* α-cristobalite SiO2(101) terminated by 4.9 non-geminal single silanol groups per nm², reaction O-H* + Ni(dmap)2 → O-Ni(dmap)* + Hdmap (first ligand exchange; dmap = 1-dimethylamino-2-propoxo), 1.63 nm² cell: r²SCAN+rVV10 (remark: not checked against measurements) reactant adsorption energy (negative if bound) -1.80 eV, reaction energy with both reactants and products at infinite separation -0.10 eV, overall reaction energy at the best site found, separated reactants to separated products -0.29 eV, E(adsorbed products) − E(separated reactants), before desorption -1.67 eV, desorption energy of the gaseous product 1.57 eV
* Si(100)-(2×1), with one Cl on each dimer atom, etch step (*Ge)2(*SiCl)SiCl + Cl(g) → (*Ge)(*SiCl)SiCl2 + *Ge• (Cl• breaking the Si-Ge back bond, from the Si side; Ge in place of two of the site's Si neighbours), 1.18 nm² cell: r²SCAN+rVV10 (remark: not checked against measurements; without the halogen atom's spin-orbit coupling) reactant adsorption energy before reaction (negative means binding) -0.30 eV
* β-Si3N4(0001) with respective NH2 and NH surface densities of 6.0 and 6.0 nm⁻², reaction N-AlMe(OiPr)* + N2H4 → N-Al(OiPr)(NHNH2)* + CH4 (co-reactant's ligand exchange; following N-H* + AlMe2(OiPr) → N-AlMe(OiPr)* + CH4; the grafted Al is bonded to one N and two NH2 of the surface), 1.50 nm² cell: r²SCAN+rVV10 (remark: not checked against measurements) E_ads before reaction (negative = bound) -0.56 eV, E_rxn (non-interacting reactants to non-interacting products) -1.07 eV, energy of reaction with all products still adsorbed, relative to the isolated reactants -1.24 eV, desorption energy of the gas-phase product 0.17 eV
* Ge(111), with one H on each top Ge atom, etch step (*Ge)GeBr3 + H2O(g) → *GeH + GeBr3(OH)(g) (H2O breaking the last Ge-Ge back bond), 1.25 nm² cell: HSE06-D3(BJ)//r²SCAN+rVV10 with a ωB97M-V cluster correction (remark: not checked against measurements) E_ads of the reactant (negative if bound) -0.23 eV, E_rxn (non-interacting products minus non-interacting reactants) 0.95 eV, reaction energy ΔEr (free reactants to adsorbed products, desorption excluded) 0.48 eV, desorption energy of the gas-phase product 0.47 eV
* bare HfO2(-111) in the monoclinic phase, reaction SiMe3(NHSiMe3) → SiMe3* + NHSiMe3* (dissociative adsorption), 1.31 nm² cell: RPBE//r²SCAN+rVV10 (remark: not checked against measurements) E_ads before reaction (negative = bound) 0.92 eV, ΔE_rxn (separated reactants → product) 0.24 eV